Q: What does r2SCAN with HSE06's opening give for amorphous SiO2/largely crystalline HfO2 with an oxide layer of 75% Al and 25% Ga (remark: a learned potential made the glass)?
A: The calculated electronic band gap of the slab model is 4.942 eV.

Q: What does r2SCAN with HSE06's opening give for amorphous SiO2/largely crystalline HfO2 with a mixed oxide layer of 75% Ba and 25% Yb (remark: a learned potential made the glass; 4f levels left out)?
A: The calculated electronic band gap of the slab model is 4.602 eV.

Q: What does r2SCAN with HSE06's opening give for amorphous SiO2/largely crystalline HfO2 with a mixed oxide layer of 75% V and 25% Lu (remark: a learned potential made the glass)?
A: The calculated electronic band gap of the slab model is 3.086 eV.

Q: What does r2SCAN with HSE06's opening give for amorphous SiO2/largely crystalline HfO2 with a mixed oxide layer of 75% Gd and 25% Dy (remark: a learned potential made the glass; 4f levels left out)?
A: The calculated electronic band gap of the slab model is 4.903 eV.

Q: What does r2SCAN with HSE06's opening give for amorphous SiO2/largely crystalline HfO2 with a mixed oxide layer of 75% Dy and 25% Sm (remark: a learned potential made the glass; 4f levels left out)?
A: The calculated electronic band gap of the slab model is 5.000 eV.

Q: What does r2SCAN with HSE06's opening give for amorphous SiO2/largely crystalline HfO2 with an oxide layer of 75% Zr and 25% Y (remark: a learned potential made the glass)?
A: The calculated electronic band gap of the slab model is 4.957 eV.

Q: What does r2SCAN with HSE06's opening give for amorphous SiO2/largely crystalline HfO2 with a mixed oxide layer of 50% Ga and 50% V (remark: a learned potential made the glass)?
A: The calculated electronic band gap of the slab model is 3.212 eV.

Q: What does r2SCAN with HSE06's opening give for amorphous SiO2/largely crystalline HfO2 with a mixed oxide layer of 75% Sn and 25% Tc (remark: a learned potential made the glass)?
A: The calculated electronic band gap of the slab model is 2.282 eV.

Task: estimate the r2SCAN with HSE06's opening result for amorphous SiO2/largely crystalline HfO2 with a mixed oxide layer of 50% Nb and 50% Tl (remark: a learned potential made the glass).
Answer: calculated electronic band gap of the slab model 3.909 eV

Task: estimate the r2SCAN with HSE06's opening result for amorphous SiO2/largely crystalline HfO2 with a mixed oxide layer of 75% Lu and 25% La (remark: a learned potential made the glass).
Answer: calculated electronic band gap of the slab model 4.987 eV